Calculated properties

compound & symmetry & functional & remark & formation energy [eV per atom] \\
\hline
KLaF$_{4}$ & P4/mmm & AM05 & - & -3.7 \\
CdCuVO$_{4}$ & Cm & PBEsol & doubtful & -1.5 \\
TaNiCu$_{4}$ & F-43m & r2SCAN & - & 0.0 \\
C2GeSi9 & P3m1 & r2SCAN & - & 0.3 \\
NaBiS$_{2}$ & Pm & PET-OMat-S (machine-learned potential) & - & -0.7 \\
AgCuO10Te4 & P-1 & r2SCAN+D3(BJ) & - & -0.9 \\
AcLaTl$_{2}$S$_{4}$ & P2/m & MACE-MPA-0 (machine-learned potential) & - & -1.5 \\
NaSnI$_{3}$ & Cmc2$_{1}$ & LDA & - & -1.1 \\
ordered CrTe$_{1.5}$Se$_{0.5}$ & P2$_{1}$ & HSE06 & - & -0.4 \\
SnSi$_{4}$C$_{2}$Ge$_{3}$ & Imm2 & LDA & doubtful: it includes the strain energy of another functional's geometry & 0.3 \\
EuLaPd$_{2}$Sb$_{2}$ & P-3m1 & PET-OMat-S (machine-learned potential) & - & -1.1 \\
Cd$_{2}$OTe & Pnma & HSE06 & - & -0.7 \\